First-principles data

- AgCuSiTe3 in Cc: r2SCAN+rVV10 volume per atom 27.6 Å³ per atom